Formula & Symmetry & Case & Functional & Remark & Result & experimental value \\
\hline
alpha-tantalum hemicarbide & - & Ru_Ta center, site fraction 1/18 & PET-OMAD-S (machine-learned potential) & - & ΔE_sub 1.6 eV & - \\
orthorhombic copper germanate & Pmma, No. 51 & Cd_Ge center, site fraction 1/6 & r2SCAN & not the ground state & net spin magnetisation per cell 4 μB; largest local magnetic moment (spin contribution) 0.690 μB & - \\
Ga2AlTe3 & C2/m, No. 12 & neutral V_Te center (next to 3 Ga), 36 atoms/cell & r²SCAN+D3(BJ) & - & theoretical max. energy gap near EF 1.079 eV; theoretical HOMO-LUMO gap 1.079 eV & - \\
galena (lead sulfide) & Fm-3m, No. 225 & Ru_Pb center, site fraction 1/16 & MACE-MPA-0 (machine-learned potential) & - & ΔE_sub 2.6 eV & - \\
Ir2RhGa4 & I4/mmm, No. 139 & neutral H_i center, 28-atom cell, μi = μi(pure element) & r2SCAN & - & E_form 0.6 eV & - \\
PuPt5 & F-43m, No. 216 & Au_Pt center (6-fold site), site fraction 1/20 & HSE06 & not the ground state; doubtful: it includes the strain energy of another functional's geometry & ΔE_sub -1.8 eV & - \\
AuSb & R-3m, No. 166 & (11-20) surface, slab thickness = 4.1 Å & HSE06 & doubtful: it includes the strain energy of another functional's geometry & surface energy σ 0.3 J/m2 & - \\
Yb3Si5 & P31m, No. 157 & Zn_Si center (3-fold site), site fraction 1/15 & BEEF-vdW & - & density of states within about 0.4 eV of the Fermi energy 0.425 states/eV per atom & - \\
Cs2PbGeSb2 & Cm, No. 8 & - & PBEsol & - & volume per atom 38 Å3/atom & - \\
SnGe3Si6 & Cm & neutral Si vacancy (site 5 of 6), 30-atom cell & WC & - & net spin magnetisation per cell 0.000 μB; largest local magnetic moment (spin contribution) 0.000 μB & - \\
MgRhSi2 & Cmcm & (010) surface, 8.9 Å film & r2SCAN & - & electron work function 3.5 eV & - \\
Mg4ZrNb3N8 & R-3m & Pb substituting for Nb, 1 in 6 & PBEsol & - & ΔE_sub 6.4 eV & - \\
WMo3 & Fm-3m & (110) surface, 6.7 Å film & MACE-MPA-0 (machine-learned potential) & - & surface energy σ 2.9 J/m2 & - \\
SnGeIn4Se8 & R3m, No. 160 & neutral In_Se center (next to 1 Ge and 3 In), 28 atoms/cell & EV93 & - & density of states within about 0.4 eV of the Fermi energy 0.252 states/eV per atom & - \\
TiNiGe & P4/nmm & neutral Ni vacancy, 24-atom cell, from the pure elements & MACE-MPA-0 (machine-learned potential) & - & E_form 1.2 eV & - \\
Ba2CuGeSi2 & Fmmm, No. 69 & - & r²SCAN+SOC & - & density of states within about 0.4 eV of the Fermi energy 0.301 states/eV per atom & - \\
Ti3AlO & Cmcm & (110) surface, 5.8 Å film & r2SCAN & - & surface energy σ 2.2 J/m2 & - \\
Ca3PdIn3Ge2 & P-62m, No. 189 & (10-10) surface, slab thickness = 12.6 Å & PET-OMat-S (machine-learned potential) & - & surface energy σ 0.8 J/m2 & - \\
Pd2B & Pnnm, No. 58 & (010) surface, slab thickness = 10.2 Å & SG4 & - & electron work function 4.4 eV & - \\
fluorite protactinium dioxide & - & (110) surface, slab thickness = 9.5 Å & r2SCAN & - & nearest-neighbor distance averaged over all atoms 2.280 Å; separation of the film's two opposite outermost atomic planes 7.610 Å; shortest nearest-neighbor distance 2.211 Å & - \\
CdIn2SnO6 & R3, No. 146 & neutral V_O center (site 1 of 2), 30-atom cell, μi = μi(pure element) & HSE06 & doubtful: it includes the strain energy of another functional's geometry & E_form 3.9 eV & - \\
ZrTi3N4 & I4/mmm, No. 139 & (100) surface, slab thickness = 4.3 Å & HSE06 & doubtful: it includes the strain energy of another functional's geometry & surface energy σ 1.4 J/m2 & - \\
MnNi4Si4Ge2 & C2, No. 5 & - & LDA & doubtful: it includes the strain energy of another functional's geometry & enthalpy of mixing ΔH_mix from the I-42m end members MnNi4Ge6 and MnNi4Si6 8.577 meV per atom & - \\
TiTaV2O6 & R3 & neutral Li interstitial, 40-atom cell, from the pure elements & LDA & doubtful: it includes the strain energy of another functional's geometry & E_form -1.0 eV & - \\
LaZrTe3 & C2/m, No. 12 & (001) surface, slab thickness = 9.4 Å & HSE06 & - & density of states within about 0.2 eV of the Fermi energy 0.472 states/eV per atom & - \\
TiMoReS6 & Cm & sheet, 1 layer & rVV10 & - & electron work function 5.6 eV & - \\
Ag2MnCr2S6 & C2/m, No. 12 & (010) surface, slab thickness = 10.2 Å & WC & - & magnetic moment 0.8 μB per atom & - \\
Sc2Se3 & R-3m & - & sX-LDA & - & theoretical electronic band gap 1.8 eV & Sc2Se3 (Fddd): band gap = 2.13 eV \\
In2GaPAs2 & P1, No. 1 & Si_P center, site fraction 1/6 & r2SCAN & - & ΔE_sub 1.8 eV & - \\
Ga5AlAs6 & P31m, No. 157 & neutral Ga_As center (site 2 of 3), 36 atoms/cell & HSE06 & - & theoretical max. energy gap near EF 0.730 eV; theoretical HOMO-LUMO gap 0.000 eV & - \\
Ta3Ru4Al & P4/mmm, No. 123 & (110) surface, slab thickness = 4.3 Å & r²SCAN+SOC & - & density of states within about 0.2 eV of the Fermi energy 0.669 states/eV per atom & - \\
Rb2NaAs & P63/mmc, No. 194 & Ge_As center, site fraction 1/8 & DD-RSH-CAM & - & net spin magnetisation per cell 3 μB & - \\